We ran HSE12s on Sn3Se4 in R-3m and found that its DOS near EF (about ±0.2 eV) is 0.347 states/eV per atom.
We ran DFT (PBEsol) on the (110) surface of K2NaZnF6 in Fm-3m (5.9 Å film) and found that its DOS near EF (about ±0.2 eV) is 0.729 states/eV per atom.
We ran hybrid DFT (HSE06) on the (11-20) surface of BaSrCu2Si2 in P-3m1 (8.2 Å film) and found that its DOS near EF (about ±0.2 eV) is 0.574 states/eV per atom.
We ran r2SCAN-L on BiTeS2O in P4/nmm, tetragonal and found that its DOS near EF (about ±0.2 eV) is 0.170 states/eV per atom.
We ran DFT (LDA) on a (111) slab of TaRb2Cl6 in Fm-3m, cubic (23.0 Å film) and found that its DOS near EF (about ±0.2 eV) is 1.081 states/eV per atom.
When a (110) slab of SrN in C2/m, monoclinic (9.0 Å film) is calculated with MS1, the DOS near EF (about ±0.2 eV) is 0.747 states/eV per atom.
We ran DFT (LDA) on a (100) slab of Cu2SrAs2 in P4/nmm, tetragonal (10.6 Å film) and found that its DOS near EF (about ±0.2 eV) is 0.335 states/eV per atom.
We ran r2SCAN+rVV10 on CoRh5 in P-3m1, trigonal and found that its DOS near EF (about ±0.2 eV) is 1.190 states/eV per atom, its degree of spin polarisation around EF is -12.73 % and its largest atomic spin magnetic moment is 2.168 μ_B.
When a (010) slab of TaHf5C6 in C2/m, monoclinic (4.9 Å film) is calculated with hybrid DFT (HSE06), the DOS near EF (about ±0.2 eV) is 0.327 states/eV per atom.
When a (101) slab of SnScTe in P4/nmm, tetragonal (11.1 Å film) is calculated with hybrid DFT (HSE06) (remark: doubtful), the DOS near EF (about ±0.2 eV) is 0.149 states/eV per atom.
When SnRuVTi in F-43m, cubic is calculated with DFT (PBEsol), the DOS near EF (about ±0.2 eV) is 0.320 states/eV per atom, the Fermi velocity averaged over the Fermi surface is 2.273 10⁵ m/s, the degree of spin polarisation around EF is -40.58 %, the isotropic shear modulus μ (Hill approximation) is 85.54 GPa, the Young's modulus (Voigt–Reuss–Hill average) is 221.6 GPa and the elastic modulus C11 is 265.8 GPa.
We ran r2SCAN+SOC on the (110) surface of Nb5W4 in I4/mmm (13.7 Å film) and found that its DOS near EF (about ±0.2 eV) is 0.854 states/eV per atom.
When a (100) slab of Ir2Ti2Y in I4/mmm, tetragonal (6.3 Å film) is calculated with DFT (r2SCAN), the DOS near EF (about ±0.2 eV) is 1.091 states/eV per atom.
We ran hybrid DFT (HSE06) on a (110) slab of NiRh3 in Pmmm, orthorhombic (4.3 Å film) and found that its DOS near EF (about ±0.2 eV) is 0.463 states/eV per atom, its degree of spin polarisation around EF is -40.84 % and its largest atomic spin magnetic moment is 1.385 μ_B.
When a (110) slab of Al3Ru2Mg in P4/mmm, tetragonal (8.7 Å film) is calculated with HISS, the DOS near EF (about ±0.2 eV) is 0.320 states/eV per atom.
When Ga3NiBa in I4mm, tetragonal is calculated with DFT (PBEsol), the DOS near EF (about ±0.2 eV) is 0.600 states/eV per atom, the isotropic shear modulus μ (Hill approximation) is 30.96 GPa, the Young's modulus (Voigt–Reuss–Hill average) is 80.47 GPa, the elastic modulus C11 is 107.9 GPa, the elastic modulus C12 is 30.21 GPa and the elastic modulus C13 is 56.69 GPa.
When MnPd4Cu4 in I4/mmm is calculated with DFT (LDA), the DOS near EF (about ±0.2 eV) is 0.426 states/eV per atom, the degree of spin polarisation around EF is -1.21 % and the largest atomic spin magnetic moment is 3.507 μ_B.
When a (001) slab of AlGaIrCa in C2/m, monoclinic (21.3 Å film) is calculated with hybrid DFT (HSE06), the DOS near EF (about ±0.2 eV) is 0.427 states/eV per atom.
We ran HSE12s on a (100) slab of Mo5W7 in C2/m, monoclinic (13.3 Å film) and found that its DOS near EF (about ±0.2 eV) is 0.500 states/eV per atom.
When a (010) slab of V5TaC6 in C2/m, monoclinic (4.4 Å film) is calculated with HSEsol, the DOS near EF (about ±0.2 eV) is 0.447 states/eV per atom.
When the (11-20) surface of BaLaPd2Sb2 in P-3m1 (9.1 Å film) is calculated with WC (remark: doubtful), the DOS near EF (about ±0.2 eV) is 0.610 states/eV per atom.
We ran r2SCAN+rVV10 on the (001) surface of Fe4Pd4Ni in I4/mmm (7.2 Å film) and found that its DOS near EF (about ±0.2 eV) is 0.825 states/eV per atom and its largest atomic spin magnetic moment is 3.231 μ_B.
We ran vdW-DF2 on CuPd2Pt in Cmcm, orthorhombic and found that its DOS near EF (about ±0.2 eV) is 1.490 states/eV per atom.
When a (101) slab of Ga4CuAg in P4/mmm, tetragonal (13.7 Å film) is calculated with hybrid DFT (HSE06), the DOS near EF (about ±0.2 eV) is 0.297 states/eV per atom.